Simulation summary

La2Pt2SbAs (C2/m, No. 12) by vdW-DF-cx => calculated bandgap 0.00 eV
wurtzite ZnS (P63mc), at 4 GPa by DFT-PBEsol => calculated bandgap 2.36 eV; vs experimental value: ZnS (2H, P63mc) at ambient pressure: band gap 3.91 eV (2 K, gap at Gamma)